{"compound": "Y3Ag3Si2Ge", "space_group": "P31m", "system": "Sb substituting for Si, 1 in 6", "method": "SCAN+rVV10", "ΔE_sub [eV]": -0.18}
{"compound": "ZrHfAsP", "space_group": "P-6m2", "system": "neutral missing Hf atom, 32-atom supercell, elemental reference states", "method": "optB88-vdW", "remark": "doubtful: it includes the strain energy of another functional's geometry", "formation energy E_f [eV]": 3.13}
{"compound": "TaY3O7", "space_group": "Cmcm", "system": "Y-site La (8-fold site), site fraction 1/12", "method": "DD-RSH-CAM", "calculated widest gap in the density of states around E_F [eV]": 6.577, "calculated gap between the highest occupied and lowest unoccupied levels [eV]": 6.577}
{"compound": "SnIn4Zn3Ba2", "space_group": "P-4m2", "system": "neutral Zn antisite on the In site (site 2 of 3), cell size N_atoms = 30", "method": "hybrid DFT (HSE06)", "DOS within ~0.4 eV of E_F [states/eV per atom]": 0.330}